HSE06 at r²SCAN's lattice gives the (B_Si–V_O) defect complex in quartz (SiO2) (space group P3221) (charge 0, C1 symmetry, local vibrational mode: the 3rd highest of 4, in a phonon gap) (remark: its lab check passed, but had no case like this) a harmonic vibrational wavenumber of 935 1/cm.
B3LYP-D4/C-PCM with no outer waters gives [Zn(CH5N)(H2O)5]²⁺ dissolved in water (octahedral, singlet, ligand bound by 1 amine N; ligand, in any protonation state: methylamine) a highest normal-mode frequency (harmonic) of 3830 1/cm.
HSE06 + transition-state theory with r²SCAN prefactors predicts that H at an interstitial site in amorphous In-Zn oxide (In:Zn = 1:3 at. ratio) (mean over samples) (remark: a learned potential made the glass; the activation energy is too high, to judge by measurements) has a log10 of the defect diffusion coefficient in cm²/s at 100 °C, with the Fermi level at the CBM and trapping at charge -1 of -19.0, a log10 of the defect diffusion coefficient in cm²/s at 200 °C, with the Fermi level at the CBM and trapping at charge -1 of -15.2, a log10 of the defect diffusion coefficient in cm²/s at 300 °C, with the Fermi level at the CBM and trapping at charge -1 of -12.7 and a log10 of the defect diffusion coefficient in cm²/s at 400 °C, with the Fermi level at the CBM and trapping at charge -1 of -11.0.
rev-vdW-DF2 gives CH3C(CH2)NH adsorbate on NiSi2(111), Si-terminated a shortest adsorbate-to-substrate C–Si bond distance of 2.09 angstrom, a shortest adsorbate-to-substrate N–Si bond distance of 1.86 angstrom, a maximum C–C bond distance in the adsorbate of 1.49 angstrom and a d(C–N) in the adsorbate of 1.34 angstrom.